First-principles data

r²SCAN run on monoclinic ZrO2 in P21/c, N on O's site next to Ti on Zr's site, in its lowest form at each charge (remark: not checked against measurements) finished: lowest principal value of the elastic dipole tensor for q = +3, EF = E_VBM (positive = expansive) = -7.5 eV, middle eigenvalue of the elastic dipole tensor, charge state +3, EF at the valence band maximum (positive for lattice expansion) = 0.3 eV, largest principal value of the elastic dipole tensor in charge state +3 with the Fermi level at the VBM (positive for lattice expansion) = 6.2 eV
r²SCAN run on gallium nitride, Ca replacing Ga next to Sn replacing Ga (CaGa–SnGa), energetically preferred configuration in each charge state (remark: not checked against measurements) finished: lowest eigenvalue of the elastic dipole tensor in charge state 0 (positive for lattice expansion) = 17.4 eV, middle principal value of the elastic dipole tensor Pij at q = 0 (positive = expands the crystal) = 23.3 eV, largest eigenvalue of the defect force-dipole tensor at charge 0 (positive when the defect expands the lattice) = 23.5 eV
HSEsol run on hafnon (hafnium silicate), La replacing Hf next to Y replacing Hf (LaHf–YHf), energetically preferred configuration in each charge state (remark: the supercell may bias an open shell's anisotropy; not checked against measurements) finished: lowest principal value of the elastic dipole tensor for q = +1, EF = E_VBM (positive = expansive) = 34.7 eV, middle eigenvalue of the elastic dipole tensor, charge state +1, EF at the valence band maximum (positive for lattice expansion) = 40.8 eV, largest principal value of the elastic dipole tensor in charge state +1 with the Fermi level at the VBM (positive for lattice expansion) = 46.9 eV
r²SCAN run on 4H-silicon carbide, B replacing Si next to Be replacing Si (BSi–BeSi), energetically preferred configuration in each charge state (remark: not checked against measurements) finished: lowest eigenvalue of the elastic dipole tensor in charge state 0 (positive for lattice expansion) = -14.3 eV, middle principal value of the elastic dipole tensor Pij at q = 0 (positive = expands the crystal) = -7.9 eV, largest eigenvalue of the defect force-dipole tensor at charge 0 (positive when the defect expands the lattice) = -3.6 eV
DD-r2SCAN run on diamond-cubic Ge in Fd-3m, C on Ge's site next to S on Ge's site, in its lowest form at each charge finished: lowest eigenvalue of the elastic dipole tensor in charge state 0 (positive for lattice expansion) = -14.2 eV, middle principal value of the elastic dipole tensor Pij at q = 0 (positive = expands the crystal) = -14.2 eV, largest eigenvalue of the defect force-dipole tensor at charge 0 (positive when the defect expands the lattice) = 5.0 eV
HSE06 run on cubic Y2O3 in Ia-3, N on O's site next to Si on Y's site, in its lowest form at each charge (remark: not checked against measurements) finished: lowest eigenvalue of the elastic dipole tensor in charge state 0 (positive for lattice expansion) = -13.7 eV, middle principal value of the elastic dipole tensor Pij at q = 0 (positive = expands the crystal) = -12.2 eV, largest eigenvalue of the defect force-dipole tensor at charge 0 (positive when the defect expands the lattice) = -8.8 eV
r²SCAN run on zincblende zinc sulfide in F-43m, #216, N interstitial (N_i), in the lowest-lying minimum on its diffusion path (remark: a rival form or path lies close; not checked against measurements) finished: lowest principal value of the elastic dipole tensor for q = -1, EF = E_VBM (positive = expansive) = 2.3 eV, middle eigenvalue of the elastic dipole tensor, charge state -1, EF at the valence band maximum (positive for lattice expansion) = 4.9 eV, largest principal value of the elastic dipole tensor in charge state -1 with the Fermi level at the VBM (positive for lattice expansion) = 9.5 eV
r²SCAN run on sapphire (alumina), C replacing O next to Y replacing Al (CO–YAl), energetically preferred configuration in each charge state (remark: the supercell may bias an open shell's anisotropy; not checked against measurements) finished: lowest principal value of the elastic dipole tensor for q = -1, EF = E_VBM (positive = expansive) = 19.5 eV, middle eigenvalue of the elastic dipole tensor, charge state -1, EF at the valence band maximum (positive for lattice expansion) = 37.2 eV, largest principal value of the elastic dipole tensor in charge state -1 with the Fermi level at the VBM (positive for lattice expansion) = 40.8 eV
DD-r2SCAN run on zinc oxide, Ga replacing Zn next to the Zn vacancy (GaZn–VZn), energetically preferred configuration in each charge state (remark: not checked against measurements) finished: lowest principal value of the elastic dipole tensor for q = +1, EF = E_VBM (positive = expansive) = 4.1 eV, middle eigenvalue of the elastic dipole tensor, charge state +1, EF at the valence band maximum (positive for lattice expansion) = 5.0 eV, largest principal value of the elastic dipole tensor in charge state +1 with the Fermi level at the VBM (positive for lattice expansion) = 5.2 eV
DD-r2SCAN run on aluminum nitride, B replacing Al next to S replacing N (BAl–SN), energetically preferred configuration in each charge state (remark: not checked against measurements) finished: lowest principal value of the elastic dipole tensor for q = +1, EF = E_VBM (positive = expansive) = -3.1 eV, middle eigenvalue of the elastic dipole tensor, charge state +1, EF at the valence band maximum (positive for lattice expansion) = 2.1 eV, largest principal value of the elastic dipole tensor in charge state +1 with the Fermi level at the VBM (positive for lattice expansion) = 8.8 eV
r²SCAN run on monoclinic hafnium oxide in P21/c, #14, Ca replacing Hf next to Nb replacing Hf (CaHf–NbHf), energetically preferred configuration in each charge state (remark: the supercell may bias an open shell's anisotropy; not checked against measurements) finished: lowest principal value of the elastic dipole tensor for q = -2, EF = E_VBM (positive = expansive) = 4.8 eV, middle eigenvalue of the elastic dipole tensor, charge state -2, EF at the valence band maximum (positive for lattice expansion) = 7.3 eV, largest principal value of the elastic dipole tensor in charge state -2 with the Fermi level at the VBM (positive for lattice expansion) = 15.8 eV
PBEsol run on α-quartz germanium dioxide, Au interstitial (Au_i), in the lowest-lying minimum on its diffusion path (remark: a rival form or path lies close; not checked against measurements) finished: lowest principal value of the elastic dipole tensor for q = +1, EF = E_VBM (positive = expansive) = 3.0 eV, middle eigenvalue of the elastic dipole tensor, charge state +1, EF at the valence band maximum (positive for lattice expansion) = 4.2 eV, largest principal value of the elastic dipole tensor in charge state +1 with the Fermi level at the VBM (positive for lattice expansion) = 6.4 eV
r²SCAN run on anatase TiO2 in I41/amd, interstitial N, in the lowest form on its migration path (remark: not checked against measurements) finished: lowest principal value of the elastic dipole tensor for q = -1, EF = E_VBM (positive = expansive) = 3.2 eV, middle eigenvalue of the elastic dipole tensor, charge state -1, EF at the valence band maximum (positive for lattice expansion) = 4.8 eV, largest principal value of the elastic dipole tensor in charge state -1 with the Fermi level at the VBM (positive for lattice expansion) = 6.6 eV
HSE06 run on low quartz (silica), Ge replacing Si next to a H interstitial (Ge_Si–H_i), energetically preferred configuration in each charge state (remark: not checked against measurements) finished: lowest principal value of the elastic dipole tensor for q = -1, EF = E_VBM (positive = expansive) = 2.8 eV, middle eigenvalue of the elastic dipole tensor, charge state -1, EF at the valence band maximum (positive for lattice expansion) = 6.9 eV, largest principal value of the elastic dipole tensor in charge state -1 with the Fermi level at the VBM (positive for lattice expansion) = 12.2 eV
r²SCAN run on disilicon dinitride oxide in Cmc21, #36, Zn interstitial (Zn_i), in the lowest-lying minimum on its diffusion path (remark: not checked against measurements) finished: lowest principal value of the elastic dipole tensor for q = +2, EF = E_VBM (positive = expansive) = -14.7 eV, middle eigenvalue of the elastic dipole tensor, charge state +2, EF at the valence band maximum (positive for lattice expansion) = -13.4 eV, largest principal value of the elastic dipole tensor in charge state +2 with the Fermi level at the VBM (positive for lattice expansion) = -10.9 eV
r²SCAN run on cubic calcium fluoride, Y replacing Ca next to the F vacancy (YCa–VF), energetically preferred configuration in each charge state (remark: the supercell may bias an open shell's anisotropy; not checked against measurements) finished: lowest principal value of the elastic dipole tensor for q = +1, EF = E_VBM (positive = expansive) = 0.2 eV, middle eigenvalue of the elastic dipole tensor, charge state +1, EF at the valence band maximum (positive for lattice expansion) = 0.5 eV, largest principal value of the elastic dipole tensor in charge state +1 with the Fermi level at the VBM (positive for lattice expansion) = 0.5 eV